Calculated properties

* GaGeO₇ScSi (P1, triclinic), biaxially strained by -1% in the (001) plane: r2SCAN average electron effective mass 0.48 m_e
* HfO₈SnZn₄ (P2/m, monoclinic): PBE average electron effective mass 0.24 m_e
* CdZnSn2O6 (R3): LDA average electron effective mass 0.15 m_e
* BaSrPI (R3m): PBE average electron effective mass 0.51 m_e
* K₂Te₃ (Pnma, orthorhombic): BLYP (remark: doubtful: the k-points may have missed a band edge, or a crossing of bands) average electron effective mass 0.28 m_e
* C₈GeSi₇ (R3m, rhombohedral), under biaxial strain of +1.6% in the (0001) plane, other dimensions fixed: PBE average electron effective mass 0.44 m_e
* In2Al3P3As2 (R3m): SCAN average electron effective mass 0.36 m_e
* Ga6AlSb7 (Imm2), at 3 GPa: PBEsol (remark: doubtful) average electron effective mass 0.12 m_e